First-principles data

reaction Mo((CH3)3CN)2(N(CH3)2)2* → Mo(CH3C(CH2)(CH3)N)((CH3)3CN)(N(CH3)2)2* + H* on Mo(110) precovered with 9.1 O per nm², 1.75 nm² cell; harmonic transition-state theory on RPBE//rev-vdW-DF2 (remark: may be too fast, as any rise to the separated fragments isn't counted); decadic logarithm of the reactive sticking coefficient at 300 °C in the absence of blocking by the layer -41.9
electron-impact cracking of IrCl2 gas to IrCl⁺ + Cl + 2e⁻; B2GP-PLYP-D3(BJ)//ωB97X-D3(BJ) (remark: not checked against measurements); 0 K thermochemical threshold energy 13.00 eV
the reaction CCHCHCCHC* → CHCCHCHC* + C* on Rh(111) precovered with 6.0 O per nm², 1.01 nm² cell; r²SCAN+rVV10//rev-vdW-DF2 (remark: not checked against measurements; the slab's lower magnetic state isn't used); ΔEr (each adsorbed species calculated separately) 0.24 eV
HNMe2 adsorbed on bare α-Al2O3(0001), coverage 0.73 per nm², intact; ωB97M-V//r²SCAN+rVV10; ΔE_ads (negative means binding) -2.20 eV